Computed values

| Crystal | Case | Theory | Remark | Activation energy of the reaction from the adsorbed state, from the local Arrhenius slope at 250 °C [eV] | log₁₀ of the Arrhenius prefactor for the surface reaction starting from the adsorbed state, in s⁻¹, at 250 °C | log10 of the first-order rate constant for reaction of the adsorbed species, in s⁻¹, at 250 °C | Decadic logarithm of the reverse reaction rate constant, k in s⁻¹, at 250 °C | Ea,des of the gaseous product at 250 °C (Arrhenius) [eV] | log10(A_des / s⁻¹) for the gaseous product at 250 °C |
|---|---|---|---|---|---|---|---|---|---|
| OH-terminated amorphous SiO2 (4.1 OH nm⁻²) | reaction O-H* + HfI4 → O-HfI3* + HI at a full inhibitor layer of (dimethylamino)trimethylsilane (bound by SiMe3(NMe2) + H* → SiC3H9* + C2H7N; 2.8 per nm²), less one molecule per cell,, 1.45 nm² supercell, gas pressure 10 Pa | transition-state theory on r2SCAN+rVV10 | not checked against measurements; one patch of a glass that a learned potential made; the slab has a lower form; with estimated vibrations | 0.68 | 13.1 | 6.5 | 8.7 | 0.32 | 15.2 |